Simulation summary

Crystal, Space group, System, Method, Remark, Y 3d core-level shift relative to the same site in the perfect crystal [eV], Y 3d binding energy minus its site-averaged value in the defect-free lattice [eV], Initial-state Y 3d binding-energy shift with respect to the corresponding site in the pristine crystal [eV], Core-hole screening component of the yttrium 3d XPS chemical shift vs. the same crystallographic site in the defect-free crystal [eV]
cubic Y2O3, Ia-3, "Sn on Y's site, charge +1, on the Y site with 6 O at 2.28 Å, atom: Y with 6 O at 2.24 to 2.38 Å, 3.5 Å from the defect", r2SCAN ΔSCF, "such values missed their lab check, which had only other elements", 0.37, 0.35, 0.37, 0.00